DFT results

## MoO2I2 adsorbed on Mo(111)
optB88-vdW//rev-vdW-DF2 results
remark: the same calculation in rev-vdW-DF2 missed its lab check on binding energies; a bond is so stretched that an adsorbate may be little more than its pieces; some starts fell apart, so it may be short-lived
harmonic free energy of adsorption at 10 Pa (200 °C): -5.71 eV
harmonic free energy of adsorption at 10 Pa (300 °C): -5.42 eV
harmonic free energy of adsorption at 10 Pa (400 °C): -5.13 eV

## CpH adsorbed on Mo/Si-terminated tetragonal MoSi2(110)
r2SCAN+rVV10//rev-vdW-DF2 results
remark: the same calculation in rev-vdW-DF2 missed its lab check on binding energies
harmonic free energy of adsorption at 10 Pa (200 °C): -0.50 eV
harmonic free energy of adsorption at 10 Pa (300 °C): -0.21 eV
harmonic free energy of adsorption at 10 Pa (400 °C): 0.08 eV

## CH₃CH₂NHCH₃_ads on ruthenium (0001)
rev-vdW-DF2 results
remark: this method missed its lab check on binding energies
harmonic free energy of adsorption at 10 Pa (200 °C): -0.10 eV
harmonic free energy of adsorption at 10 Pa (300 °C): 0.17 eV
harmonic free energy of adsorption at 10 Pa (400 °C): 0.43 eV

## BCl3 adsorbed on Rh(211)
r2SCAN+rVV10//rev-vdW-DF2 results
remark: the same calculation in rev-vdW-DF2 missed its lab check on binding energies; the slab's lower magnetic state isn't used
harmonic free energy of adsorption at 10 Pa (200 °C): -0.94 eV
harmonic free energy of adsorption at 10 Pa (300 °C): -0.70 eV
harmonic free energy of adsorption at 10 Pa (400 °C): -0.46 eV

## cyclo[CH₂CH₂CH₂CHCH] adsorbed on Si-terminated C54-TiSi₂(111)
r2SCAN+rVV10//rev-vdW-DF2 results
remark: the same calculation in rev-vdW-DF2 missed its lab check on binding energies
harmonic free energy of adsorption at 10 Pa (200 °C): 0.50 eV
harmonic free energy of adsorption at 10 Pa (300 °C): 0.78 eV
harmonic free energy of adsorption at 10 Pa (400 °C): 1.06 eV